DFT results

r²SCAN run on c-boron nitride, interstitial Ni atom (Ni_i), charge state q = 0 (remark: rough, as a distortion around the defect is nearly unstable) finished: stretching force constant between Ni and B (the 4th nearest B) = 5.3 eV/Å²
r²SCAN run on cubic boron arsenide, interstitial Ni atom (Ni_i), charge state q = 0 (remark: rough, as an atom is too loosely held to be harmonic) finished: stretching force constant between Ni and B (the 4 nearest B) = 3.7 eV/Å², stretching force constant between Ni and As (the 6 nearest As) = 2.6 eV/Å²